Calculated properties

When NiSn₂ (010) (Pnma, No. 62) (film thickness 8.0 Å) is calculated with r²SCAN, the electron work function is 4.46 eV.
When Li substituting for Au in Y4AuCu2Zn (R-3m) (1 in 4) is calculated with optB88-vdW, the DOS within ~0.4 eV of E_F is 0.799 states/eV per atom.
When silicon substituting for antimony in IrSbTe (P2₁3, No. 198) (1 of 8 replaced) is calculated with r²SCAN, the calculated largest spacing between adjacent energy levels near the Fermi level is 0.834 eV and the calculated E_LUMO − E_HOMO is 0.000 eV.
When a neutral strontium-site vacancy (site 2 of 2) in Sr₄FeSbO₈ (Cmmm, No. 65) (vs. pure elements, 28 atoms/cell) is calculated with GGA-PBEsol (remark: not the ground state), the defect formation energy is 5.38 eV.
When a (10-11) slab of Gadox (gadolinium oxysulphide) (film thickness 8.9 Å) is calculated with HISS, the maximum local spin moment is 6.935 Bohr magnetons.
We ran GGA-PBEsol on HfTaSi (001) (I4/mmm, No. 139) (film thickness 14.5 Å) and found that its surface formation energy is 2.15 J/m2.
When a neutral phosphorus-site vacancy (site 1 of 3) in Ga₈P₃As₅ (Cm, No. 8) (32-atom simulation cell) is calculated with M05, the calculated largest spacing between adjacent energy levels near the Fermi level is 0.333 eV and the calculated E_LUMO − E_HOMO is 0.000 eV.
We ran MACE-MPA-0 (machine-learned potential) on Ba4C4BrCl (C2) and found that its G_Hill is 14.08 GPa, its VRH-averaged elastic modulus E is 36.95 GPa, its highest Γ-point phonon frequency of the simulation cell is 1582 1/cm, its ΔH_mix relative to Ba₂C₂Br (C2/c) and Ba₂C₂Cl (C2/c) is 1.612 meV per atom, its Poisson's ratio ν_H in the Hill approximation is 0.312 and its longitudinal sound speed in the polycrystalline material is 3.442 km/s.
We ran r²SCAN on a neutral antimony-site vacancy (site 5 of 7) in InGa₆Sb₇ (P1, No. 1) (28-atom simulation cell) (remark: doubtful: a label or description may not fit the structure that was computed) and found that its mean radial displacement of the defect's first coordination shell (positive outward) is -0.806 Å.
When gallium substituting for germanium in TiGeSi₂O₈ (Pm, No. 6) (1 of 4 replaced) is calculated with HSE, the calculated largest spacing between adjacent energy levels near the Fermi level is 2.918 eV and the calculated E_LUMO − E_HOMO is 0.000 eV.
When BaAu₂In (R-3m, No. 166) is calculated with r²SCAN, the unit-cell parameter a is 4.791 Å and the c-axis length is 16.81 Å.
When a neutral scandium-on-niobium antisite defect in Ba₃ScNb₂O₉ (P-3m1, No. 164) (vs. pure elements, 45 atoms/cell) is calculated with AM05 (remark: doubtful: it includes the strain energy of another functional's geometry), the defect formation energy is -2.37 eV.
We ran MACE-MPA-0 (machine-learned potential) on MgHg₂STeSe (Cm, No. 8) and found that its G_Hill is 12.00 GPa, its VRH-averaged elastic modulus E is 32.18 GPa, its highest Γ-point phonon frequency of the simulation cell is 254.9 1/cm, its ΔH_mix relative to MgHg₂STe₂ (P3m1) and MgHg₂SSe₂ (P3m1) is 2.427 meV per atom, its Poisson's ratio ν_H in the Hill approximation is 0.341 and its longitudinal sound speed in the polycrystalline material is 2.863 km/s.
When a sheet of Hf2Zr2SnS10 (C2/m) (2 layers) is calculated with r²SCAN, the electron effective mass is 0.46 mₑ.
We ran r²SCAN on a film with its surfaces parallel to the (0001) planes of Sc₄Co₂Au (~14 Å thick, indexed on the ordered crystal's axes, outermost Sc replaced by Ti) (remark: doubtful: the run may have ended in a false, metastable or unconverged electronic or spin state) and found that its DOS within ~0.2 eV of E_F is 0.478 states/eV per atom, its spin polarization around the Fermi energy is 3.20 % and its maximum local spin moment is 1.590 Bohr magnetons.
We ran r²SCAN on gallium substituting for tin in Ag₂HgSnSe₂Te₂ (Fmm2, No. 42) (1 of 4 replaced) and found that its DOS within ~0.4 eV of E_F is 0.230 states/eV per atom.